InGaZnO₄ in a low-density amorphous state at 4.75 g/cm³, O atom (bonded to 1 In, 2 Ga and 1 Zn; 3.90 Å from the defect) at interstitial H (charge +1; as a hydroxyl; nearest metals Zn at 2.5 Å, In at 2.6 Å, Zn at 2.6 Å, In at 2.8 Å and In at 3.0 Å); r²SCAN (remark: not checked against measurements; a learned potential made the glass; without the cell's charged background, about 0.2 eV higher per unit of positive charge; with the core hole its sign may differ); initial-state contribution to the O 1s binding energy shift from the average over O atoms in the defect-free film 0.83 eV; initial-state chemical shift of the O 1s XPS binding energy from the same atom's defect-free value 0.24 eV